According to r2SCAN, the (0001) surface plane of hexagonal Ho1 Sn6 V6 [P6/mmm] (terminated by 2 Sn, with Sn beneath and, on the other side, Sn-terminated, with 3 V beneath) has a mean surface energy of 1.39 J/m² and a mean tensile surface stress averaged over directions of 3.3 N/m.

According to r2SCAN, a dilute Bi solute in Ti2AlN [P63/mmc] (remark: it replaces Al; with a chemical potential of -0.78 eV for the replaced atom) has a heat of solution from its element of 0.21 eV.

According to r2SCAN+rVV10, the (100) surface plane of monoclinic C2H8Cl2CuN4 [C2/c] (CuNCl-terminated, with N beneath) has a computed gap at face of 1.01 eV.

At the r2SCAN+rVV10 level, the (110) surface plane of monoclinic C4H6DyFO6 [C2/m] (O-terminated, with DyHO beneath, from the bulk band edges) (remark: 4f levels left out) shows an electron affinity of 2.34 eV.

At the r2SCAN level, a neutral vacancy on the sulfur sublattice in Nb2CS MAX phase (μ_S at the S-rich limit) shows a defect formation energy of 2.72 eV.

At the r2SCAN level, the (310) surface plane of tetragonal Ca1 Ni4 Sn2 [I4/mcm] (terminated by 2 Ni, with Sn beneath) shows a surface energy of 1.19 J/m².

According to r2SCAN+rVV10 with HSE06 band edges, Ta on Hf's site in HfS2 [R-3m] (remark: further charges may be stable) has a unpaired electrons (charge +1) of 0.00 and a unpaired electrons (charge 0) of 1.

At the r2SCAN level, the (001) surface plane of monoclinic Hf3 S6 Sc1 [C2/m] (terminated by a half layer of Hf, with 3 S beneath) shows an outer atoms move out from slab middle (Hf) of -0.53 Å.